Computed values

| compound | system | method | remark | theoretical mean energy of the majority-spin Ge p level in the gap (above the valence band edge) [eV] | theoretical bottom of the majority-spin Ge p level in the gap (above the valence band edge) [eV] | theoretical top of the majority-spin Ge p level in the gap (above the valence band edge) [eV] | filling of the majority-spin Ge p level in the gap [%] | share on Ge of the majority-spin Ge p level in the gap [%] |
|---|---|---|---|---|---|---|---|---|
| cubic BN (F-43m) with Ge on 1.56% of the N sites (1.3×10²¹ cm⁻³) | periodic array of neutral dopants, at the undoped r2SCAN lattice, site symmetry 3m, no spin-orbit coupling | LAK on r2SCAN geometries | not checked against measurements; another form is close in energy, and other methods may prefer it | 1.67 | 1.32 | 1.99 | 100 | 33 |